DFT results

According to vdW-DF-cx, Mg2Cd2HgTe3Se2 (space group C2) (remark: doubtful: it includes the strain energy of another functional's geometry) has an energy of mixing from Mg2Cd2HgTe5 and Mg2Cd2HgSe5 in the C2 structure of 19.69 meV/atom.
At the vdW-DF-cx level, Mg2Cd2HgTeSe4 (space group C2) (remark: doubtful: it includes the strain energy of another functional's geometry) shows an energy of mixing from Mg2Cd2HgTe5 and Mg2Cd2HgSe5 in the C2 structure of 12.94 meV/atom.